Calculated properties

With PBE0-D3(BJ)/SMD//B3LYP-D4, we obtain for the cleavage of the Ge–O bond by HF in water for the Ge(OH)₂F-OGe(OH)₃ cluster model of GeO₂ (1 M etchant, 3 more waters treated explicitly, associative channel, distinct from the lowest-lying path found) (remark: this method missed its lab check) a Gibbs energy barrier at 25 °C (largest rise from the reactants or any minimum reached first) of 25.9 kJ/mol.